Calculated properties

LuSbO4 (No. 15) / r²SCAN / modulus of rigidity (G): 86 GPa
LiLuSn (F-43m), no spin / r²SCAN / modulus of rigidity (G): 39 GPa / elastic modulus: 94 GPa
BaMg2Ga2N4 (No. 83) / r²SCAN / modulus of rigidity (G): 78 GPa / elastic modulus: 195 GPa
Re2B3 (No. 194) / GGA-PBE / modulus of rigidity (G): 254 GPa / elastic modulus: 612 GPa
Gd2Pt2Zn (No. 65) / r²SCAN / modulus of rigidity (G): 25 GPa / elastic modulus: 68 GPa
CaHo2S4 (No. 122), no spin / GGA-PBE / modulus of rigidity (G): 37 GPa / elastic modulus: 93 GPa
GdCu2 (Imma) / r²SCAN / modulus of rigidity (G): 21 GPa / elastic modulus: 58 GPa
ZrTeI (No. 216) / r2SCAN+rVV10 / modulus of rigidity (G): 18 GPa / elastic modulus: 47 GPa